(111) face of bare platinum, ordered monolayer of the thiol C11H24S (R-SH → RS* + ½ H2, R = undecyl), 5 molecules/nm², 1 per cell; optB88-vdW on rev-vdW-DF2 geometries (remark: not checked against measurements; noisy by about 0.05 eV); surface work function prior to functionalisation 5.99 eV
(100) face of bare copper, ordered monolayer of the thiol C10H5F17S (R-SH → RS* + ½ H2, R = 1H,1H,2H,2H-perfluorodecyl), 2.25 molecules/nm², 1 per cell; optB88-vdW on rev-vdW-DF2 geometries (remark: not checked against measurements; noisy by about 0.05 eV); surface work function prior to functionalisation 4.85 eV
(110) face of bare tantalum, ordered monolayer of the thiol C2H6S (R-SH → RS* + ½ H2, R = ethyl), 3.72 molecules/nm², 2 per cell; optB88-vdW on rev-vdW-DF2 geometries (remark: not checked against measurements; noisy by about 0.05 eV); surface work function prior to functionalisation 4.99 eV
(110) face of bare molybdenum, ordered monolayer of the sulfonic acid C4H10O3S (R-SO3H → RSO3* + ½ H2, R = butyl), 4.77 molecules/nm², 1 per cell; optB88-vdW on rev-vdW-DF2 geometries (remark: not checked against measurements; noisy by about 0.05 eV); surface work function prior to functionalisation 4.84 eV
(0001) face of bare cobalt, ordered monolayer of the alkyne C14H26 (R-C≡CH → RCC* + ½ H2, R = dodecyl), 5.44 molecules/nm², 2 per cell; optB88-vdW on rev-vdW-DF2 geometries (remark: not checked against measurements; noisy by about 0.05 eV); surface work function prior to functionalisation 5.24 eV
bare W(110), ordered monolayer of the phosphonic acid C8H19O3P (R-PO(OH)2 → RPO3* + H2, R = octyl), 4.72 molecules per nm², 1 per cell; optB88-vdW on rev-vdW-DF2 geometries (remark: not checked against measurements; noisy by about 0.05 eV); surface work function prior to functionalisation 5.07 eV
(111) face of bare gold, ordered monolayer of the thiol C18H38S (R-SH → RS* + ½ H2, R = octadecyl), 3.92 molecules/nm², 2 per cell; BEEF-vdW on rev-vdW-DF2 geometries (remark: not checked against measurements; without the herringbone reconstruction); surface work function prior to functionalisation 5.39 eV
bare TiN(100), ordered monolayer of the thiol C10H5F17S (R-SH → RS* + ½ H2, R = 1H,1H,2H,2H-perfluorodecyl), 2.8 molecules per nm², 1 per cell; optB88-vdW on rev-vdW-DF2 geometries (remark: not checked against measurements; noisy by about 0.05 eV); surface work function prior to functionalisation 3.20 eV
(111) face of bare silver, ordered monolayer of the thiol C12H10S (R-SH → RS* + ½ H2, R = biphenyl-4-yl), 4.63 molecules/nm², 2 per cell; r2SCAN+rVV10 on rev-vdW-DF2 geometries (remark: not checked against measurements); surface work function prior to functionalisation 4.52 eV
(0001) face of bare ruthenium, ordered monolayer of the carboxylic acid C13H10O2 (R-COOH → RCOO* + ½ H2, R = biphenyl-4-yl), 4.54 molecules/nm², 2 per cell; optB88-vdW on rev-vdW-DF2 geometries (remark: not checked against measurements; noisy by about 0.05 eV); surface work function prior to functionalisation 5.32 eV
(111) face of bare iridium, ordered monolayer of the phosphonic acid C8H19O3P (R-PO(OH)2 → RPO3H* + ½ H2, R = octyl), 4.49 molecules/nm², 2 per cell; optB88-vdW on rev-vdW-DF2 geometries (remark: not checked against measurements; noisy by about 0.05 eV); surface work function prior to functionalisation 5.77 eV